Computed values

C2/m CuAl(11-2)/F-43m CdSe(110) stack
functional: r2SCAN+rVV10
remark: this method failed a lab check: work of separation
W_sep: 1.16 J/m²

R-3c AlF3(11-20) on F-43m ZnTe(110)
functional: r2SCAN+rVV10 with HSE06 band edges
valence band offset (AlF3 relative to ZnTe): -6.99 eV
conduction band offset (AlF3 relative to ZnTe): 1.72 eV

R3m MoS2(0001)/P42/mnm SnO2(100) stack, lattice match 2
functional: r2SCAN+rVV10
W_sep: 0.322 J/m²
minimum atom–atom distance between film and substrate: 3.02 Å
potential step due to the interface dipole: -0.560 eV

R-3m RbSmO2(10-14)/F-43m GaAs(111)A stack, lattice match 2
functional: r2SCAN+rVV10
W_sep: 0.842 J/m²
minimum atom–atom distance between film and substrate: 1.97 Å
potential step due to the interface dipole: -2.98 eV